First-principles data

With HSE06 on r²SCAN geometries, we obtain for a Ga atom (bonded to 4 O; 3.59 Å from the defect) at an O vacancy holding one H (charge +1; as H on metal; the missing O was bonded to 2 Ga and 1 Zn; nearest metals Ga at 1.6 Å, Zn at 2.4 Å, Ga at 2.4 Å, Ga at 3.1 Å and Ga at 3.1 Å) in a-GaZnO (Ga:Zn = 2:1) (remark: such values missed their lab check; a learned potential made the glass) a quadrupole coupling C_Q of ⁷¹Ga of 11.1 MHz.
With HSE06 on r²SCAN geometries, we obtain for a Ga atom (bonded to 5 O at 1.90 to 1.99 Å) in amorphous InGaZnO_x (In/Ga/Zn molar ratio 1/2/1) (defect-free, quenched sample 6) (remark: such values missed their lab check; a learned potential made the glass) a quadrupole coupling C_Q of ⁷¹Ga of -13.6 MHz.
Calculations on a Ga atom (bonded to 4 O; 2.46 Å from the defect) at interstitial H (charge +1; as a hydroxyl; nearest metals Zn at 2.4 Å, Ga at 2.5 Å, Ga at 2.5 Å, In at 2.7 Å and In at 2.8 Å) in amorphous In-Ga-Zn oxide (In:Ga:Zn = 1:4:1) with HSE06 on r²SCAN geometries (remark: such values missed their lab check; a learned potential made the glass) yield a quadrupole coupling C_Q of ⁷¹Ga of 27.3 MHz.
Calculations on a Ga atom (bonded to 5 O; 3.22 Å from the defect) at interstitial H (charge -1; as a hydroxyl; nearest metals Ga at 2.5 Å, In at 2.7 Å, Ga at 2.9 Å, In at 2.9 Å and Ga at 3.1 Å) in amorphous InGaZnO_x (In/Ga/Zn molar ratio 2/3/1) with r2SCAN (remark: such values missed their lab check; a learned potential made the glass; metals trap two of the electrons, and in HSE06 such forms are almost never as stable as charge +1) yield a quadrupole coupling C_Q of ⁷¹Ga of 13.7 MHz and a field-gradient asymmetry η of 0.87.
Calculations on a Ga atom (neighbours O at 1.82, 1.82, 1.85 and 1.95 Å; nearest metal In at 3.04 Å; 3.04 Å from the defect) at interstitial H (charge +1; as a hydroxyl; nearest metals In at 2.5 Å, In at 2.5 Å, In at 2.6 Å, In at 2.9 Å and Ga at 3.0 Å) in a-InGaO (In:Ga = 2:1) with r2SCAN (remark: such values missed their lab check; a learned potential made the glass) yield a quadrupole coupling C_Q of ⁷¹Ga of -25.6 MHz and a field-gradient asymmetry η of 0.72.
Calculations on a Ga atom (bonded to 4 O; 3.47 Å from the defect) at interstitial H (charge +1; as a hydroxyl; nearest metals Zn at 2.4 Å, Ga at 2.4 Å, Zn at 2.6 Å, In at 2.7 Å and Ga at 2.8 Å) in amorphous In-Ga-Zn oxide (In:Ga:Zn = 1:1:4) with HSE06 on r²SCAN geometries (remark: such values missed their lab check; a learned potential made the glass; includes a lasting rearrangement of the glass) yield a quadrupole coupling C_Q of ⁷¹Ga of 17.2 MHz.
Calculations on a Ga atom (bonded to 4 O; 3.83 Å from the defect) at an O vacancy (charge +2; the missing O was bonded to 3 Ga; nearest metals Ga at 2.0 Å, Ga at 2.1 Å, Ga at 2.2 Å, In at 3.2 Å and Ga at 3.7 Å) in a-InGaO (In:Ga = 1:2) with LAK on r²SCAN geometries (remark: such values missed their lab check; a learned potential made the glass; includes a lasting rearrangement of the glass) yield a quadrupole coupling C_Q of ⁷¹Ga of -15.5 MHz.
Calculations on a Ga atom (bonded to 4 O; 3.78 Å from the defect) at interstitial H (charge -1; as a hydroxyl; nearest metals Ga at 2.4 Å, Ga at 2.5 Å, Ga at 2.5 Å, Ga at 2.7 Å and Ga at 2.8 Å) in amorphous In-Ga oxide (In:Ga = 1:5) with r2SCAN (remark: such values missed their lab check; a learned potential made the glass; metals trap two of the electrons, and in HSE06 such forms are almost never as stable as charge +1) yield a quadrupole coupling C_Q of ⁷¹Ga of 25.7 MHz and a field-gradient asymmetry η of 0.41.
With HSE06 on r²SCAN geometries, we obtain for a Ga atom (bonded to 4 O; 2.61 Å from the defect) at an O vacancy (charge 0; the missing O was bonded to 2 In and 1 Ga; nearest metals In at 1.7 Å, In at 1.9 Å, Ga at 2.6 Å, Ga at 3.1 Å and Ga at 3.4 Å) in amorphous InGaZnO_x (In/Ga/Zn molar ratio 3/2/1) (remark: such values missed their lab check; a learned potential made the glass) a quadrupole coupling C_Q of ⁷¹Ga of 23.3 MHz.
Calculations on a Ga atom (bonded to 4 O; 2.37 Å from the defect) at interstitial H (charge -1; as a hydroxyl; nearest metals Ga at 2.4 Å, Zn at 2.4 Å, Zn at 2.5 Å, Zn at 2.6 Å and Zn at 2.7 Å) in a-GaZnO (Ga:Zn = 1:2) with LAK on r²SCAN geometries (remark: such values missed their lab check; a learned potential made the glass; metals trap two of the electrons, and in HSE06 such forms are almost never as stable as charge +1) yield a quadrupole coupling C_Q of ⁷¹Ga of 18.5 MHz.
Calculations on a Ga atom (bonded to 4 O; 3.91 Å from the defect) at an O vacancy holding one H (charge -1; as H on metal; the missing O was bonded to 1 In and 2 Ga; nearest metals Ga at 1.6 Å, Ga at 1.6 Å, In at 2.3 Å, In at 3.4 Å and Ga at 3.6 Å) in amorphous In-Ga oxide (In:Ga = 1:1) with HSE06 on r²SCAN geometries (remark: such values missed their lab check; a learned potential made the glass; metals trap two of the electrons, and in HSE06 such forms are almost never as stable as charge +1) yield a quadrupole coupling C_Q of ⁷¹Ga of 9.7 MHz.
With HSE06 on r²SCAN geometries, we obtain for a Ga atom (bonded to 4 O; 3.40 Å from the defect) at an O vacancy holding two H (charge 0; as two H on metals; the missing O was bonded to 2 In and 1 Ga; nearest metals In at 1.8 Å, Ga at 2.0 Å, In at 2.9 Å, Zn at 3.1 Å and In at 3.3 Å) in amorphous In-Ga-Zn oxide (In:Ga:Zn = 3:1:1) (remark: such values missed their lab check; a learned potential made the glass; includes a lasting rearrangement of the glass) a quadrupole coupling C_Q of ⁷¹Ga of -17.5 MHz.